Calculated properties

r²SCAN+rVV10 gives antipolar o-ZrO2 (Pbca) containing 6.25% La and 6.25% Ga on a cation basis plus compensating V_O on 3.12% of the O sublattice (relaxed lattice parameters and positions (zero stress), one Zr28La2Ga2O62 SQS, no configurational averaging) an effective coordination of La atoms of 6.8, a mean interatomic distance from La to its bonded neighbors of 2.413 Å, an effective coordination of Zr atoms of 6.5, a mean interatomic distance from Zr to its bonded neighbors of 2.141 Å, an effective coordination of Ga atoms of 5.4 and a mean interatomic distance from Ga to its bonded neighbors of 1.991 Å.
r²SCAN+rVV10 predicts that Pca2₁ HfO2 with 12.5% La on cation sites, compensated by vacancies on 3.12% of O sites (film orientation (001), 0% biaxial strain, Hf28La4O62 simulation cell, one quasi-random structure) has an effective coordination of La atoms of 7.1, a mean interatomic distance from La to its bonded neighbors of 2.423 Å, an effective coordination of Hf atoms of 6.4, a mean interatomic distance from Hf to its bonded neighbors of 2.124 Å, an effective coordination of O atoms of 3.2 and a mean interatomic distance from O to its bonded neighbors of 2.137 Å.
r²SCAN+rVV10 gives antipolar orthorhombic (Pbca) ZrO2 with La on 6.25% of the cation sites and Nb on 6.25% of the cation sites (stress-free, one quasi-random Zr28La2Nb2O64 cell) an effective coordination of La atoms of 6.9, a mean interatomic distance from La to its bonded neighbors of 2.379 Å, an effective coordination of Zr atoms of 6.8, a mean interatomic distance from Zr to its bonded neighbors of 2.151 Å, an effective coordination of Nb atoms of 6.7 and a mean interatomic distance from Nb to its bonded neighbors of 2.054 Å.
r²SCAN+rVV10 gives perovskite-type CaTiO3 in which lanthanum replaces 1 of the calcium atoms and aluminum replaces 1 of the titanium atoms in 8 formula units (SG P1, 1 SQS cell, unstressed) (remark: not checked against measurements) a La-site ECoN of 9, a largest La displacement magnitude u_max from ideal positions of 0.10 Å, a ⟨Ti–X⟩ bond length of 1.950 Å, a minimum first-shell bond length R_min of Ti of 1.906 Å, a Ti-site ECoN of 6 and a largest Ti displacement magnitude u_max from ideal positions of 0.06 Å.
r²SCAN+rVV10 gives Pca2_1 Hf0.5Zr0.5O2:(La,Ge) with 12.5% La and 6.25% Ge on the cation sublattice and 3.12% charge-compensating V_O on the O sublattice (relaxed lattice parameters and positions (zero stress), one Hf13Zr13La4Ge2O62 SQS, no configurational averaging) an effective coordination of La atoms of 6.9, a mean interatomic distance from La to its bonded neighbors of 2.415 Å, an effective coordination of Hf atoms of 6.5, a mean interatomic distance from Hf to its bonded neighbors of 2.127 Å, an effective coordination of Zr atoms of 6.2 and a mean interatomic distance from Zr to its bonded neighbors of 2.131 Å.
r²SCAN+rVV10 predicts that tetragonal (P42/nmc) HfO2 with La on 6.25% of the cation sites and Nb on 6.25% of the cation sites (clamped to the polar phase's (001) plane at -2% biaxial strain, in its own lowest orientation, one quasi-random Hf28La2Nb2O64 cell) (remark: the tetragonal cell is distorted, and is tetragonal only on average) has an effective coordination of La atoms of 7.7, a mean interatomic distance from La to its bonded neighbors of 2.403 Å, an effective coordination of Hf atoms of 6.4, a mean interatomic distance from Hf to its bonded neighbors of 2.117 Å, an effective coordination of Nb atoms of 4.6 and a mean interatomic distance from Nb to its bonded neighbors of 1.926 Å.
r²SCAN+rVV10 predicts that antipolar orthorhombic (Pbca) ZrO2 with La on 12.5% of the cation sites and compensating vacancies on 3.12% of the O sites, with the dopants filling adjacent cation planes in turn, normal to the polar phase's b axis (Zr28La4O62 supercell, cell shape and volume relaxed to zero stress) has an effective coordination of La atoms of 6.8, a mean interatomic distance from La to its bonded neighbors of 2.402 Å, an effective coordination of Zr atoms of 6.6, a mean interatomic distance from Zr to its bonded neighbors of 2.147 Å, an effective coordination of O atoms of 3.3 and a mean interatomic distance from O to its bonded neighbors of 2.159 Å.
r²SCAN+rVV10 gives monoclinic (P21/c) Hf0.5Zr0.5O2 with La on 6.25% of the cation sites and compensating vacancies on 1.56% of the O sites (stress-free, one quasi-random Hf15Zr15La2O63 cell) an effective coordination of La atoms of 6.1, a mean interatomic distance from La to its bonded neighbors of 2.361 Å, an effective coordination of Hf atoms of 6.6, a mean interatomic distance from Hf to its bonded neighbors of 2.129 Å, an effective coordination of Zr atoms of 6.6 and a mean interatomic distance from Zr to its bonded neighbors of 2.141 Å.
r²SCAN+rVV10 gives lanthanum-doped tetragonal HfO2 (space group P42/nmc) with La on 6.25% of its cation sites and compensating vacancies on 1.56% of its O sites (film constrained in plane to the (001) net of the polar phase, biaxially strained by -1%, own lowest-energy orientation, alloy modeled by one Hf30La2O63 SQS) (remark: the tetragonal cell is distorted, and is tetragonal only on average) an effective coordination of La atoms of 7.6, a mean interatomic distance from La to its bonded neighbors of 2.430 Å, an effective coordination of Hf atoms of 6.6, a mean interatomic distance from Hf to its bonded neighbors of 2.124 Å, an effective coordination of O atoms of 3.3 and a mean interatomic distance from O to its bonded neighbors of 2.132 Å.
r²SCAN+rVV10 gives tetragonal Hf0.5Zr0.5O2 in P42/nmc with La at 6.25% and Sc at 6.25% of the cation sites and O vacancies at 3.12% of the O sites for charge neutrality (relaxed lattice parameters and positions (zero stress), one Hf14Zr14La2Sc2O62 SQS, no configurational averaging) an effective coordination of La atoms of 7.8, a mean interatomic distance from La to its bonded neighbors of 2.434 Å, an effective coordination of Hf atoms of 6.7, a mean interatomic distance from Hf to its bonded neighbors of 2.135 Å, an effective coordination of Zr atoms of 6.7 and a mean interatomic distance from Zr to its bonded neighbors of 2.158 Å.
r²SCAN+rVV10 gives perovskite CaTiO3 with 6 La for Ca and 6 Al for Ti in 8 formula units (one quasi-random cell, stress-free, space group Amm2) (remark: not checked against measurements) a La-site ECoN of 10.6, a largest La displacement magnitude u_max from ideal positions of 0.11 Å, a ⟨Al–X⟩ bond length of 1.903 Å, a minimum first-shell bond length R_min of Al of 1.872 Å, an Al-site ECoN of 6 and a largest Al displacement magnitude u_max from ideal positions of 0.05 Å.
r²SCAN+rVV10 predicts that vacancy-compensated La-doped Hf0.5Zr0.5O2 in the antipolar Pbca structure, 6.25% La on cation sites, 1.56% V_O on O sites (film constrained in plane to the (111) net of the polar phase, biaxially strained by 0%, own lowest-energy orientation, alloy modeled by one Hf15Zr15La2O63 SQS) has an effective coordination of La atoms of 6.5, a mean interatomic distance from La to its bonded neighbors of 2.389 Å, an effective coordination of Hf atoms of 6.8, a mean interatomic distance from Hf to its bonded neighbors of 2.134 Å, an effective coordination of Zr atoms of 6.6 and a mean interatomic distance from Zr to its bonded neighbors of 2.146 Å.